DFT results

monoclinic Al₂LiNaO₄ (C2/m), (010) slab, 4.3 Å film by PBE → EA 2.6 eV
hexagonal AuNaTe (P6₃/mmc), (11-20) slab, 9.4 Å film by HSEsol → EA 3.1 eV
tetragonal PbSeSnTe (P4/nmm), (100) slab, 4.4 Å film by LAK → EA 3.4 eV
H₆MgSr₂, (10-10)-oriented film, about 9 Å thick (on the ordered crystal's own axes), with Br for the outermost H by HSE06@PBE → EA 2.0 eV
θ-Al2O3 (C2/m), (100) surface, 11.5 Å film by LDA → EA 2.9 eV [experiment: Al2O3 (amorphous): electron affinity 3 eV]
zinc-blende CdTe, (110) slab, 14.0 Å film by PBE → EA 4.1 eV [experiment: CdTe (zinc blende, F-43m): electron affinity 4.28 eV (300 K)]
1T-Se₂Sn, two-dimensional crystal, 1 layer by LDA → EA 5.4 eV [experiment: Se2Sn (P-3m1): electron affinity 5.18 eV (n-type)]
wurtzite AlP (P63mc), (11-20) surface, 15.5 Å film by HSE06 → EA 3.5 eV
monoclinic BiSbTe₃ (Cm), two-dimensional crystal, 1 layer by LDA → EA 4.3 eV
CSeY₂, (11-20)-oriented film, about 7 Å thick (on the ordered crystal's own axes), with Te for the outermost Se by PBEsol → EA 3.0 eV
r-BN (R3m), two-dimensional crystal, 2 layers by LDA (remark: doubtful) → EA 2.0 eV [experiment: BN (cubic, F-43m): electron affinity -0.3 eV]
trigonal ordered InSe₀.₅S₀.₅ (P3m1), two-dimensional crystal, 2 layers by PBE+D3(BJ) → EA 4.6 eV
monoclinic Bi₃S₂SbSe₃Te (Cm), two-dimensional crystal, 2 layers by LDA (remark: doubtful) → EA 5.8 eV
TiSiO4 (Imm2), (110) surface, 9.7 Å film by PBEsol → EA 5.4 eV
rhombohedral AlO₄ScZn (R3m), (11-20) slab, 4.8 Å film by r²SCAN → EA 2.5 eV
3R-GaSe, two-dimensional crystal, 4 layers by WC (remark: doubtful) → EA 4.1 eV [experiment: GaSe (phase not stated): electron affinity 3.35 eV]
CdCrTe2 (R3m), (010) surface, 4.5 Å film by PBEsol → EA 4.2 eV
Li4CdP2 (R-3m), (11-20) surface, 6.6 Å film by PBE → EA 3.3 eV
2H-Te₂W (P6₃/mmc), two-dimensional crystal, 2 layers by LDA → EA 3.7 eV
trigonal AsGaInSb (P3m1), (11-20) slab, 8.7 Å film by revPBE → EA 3.8 eV
rhombohedral ordered AlTe₀.₅Se₀.₅ (R3m), two-dimensional crystal, 1 layer by PBE+D3(BJ) (remark: doubtful) → EA 3.6 eV
orthorhombic AlAs₃Ga₂ (Imm2), (010) slab, 18.1 Å film by LDA → EA 4.5 eV
rhombohedral ordered ZnS₀.₅Se₀.₅ (R3m), (11-20) slab, 7.8 Å film by PBE → EA 3.5 eV
zinc-blende BP, (110) slab, 11.2 Å film by PBEsol → EA 5.4 eV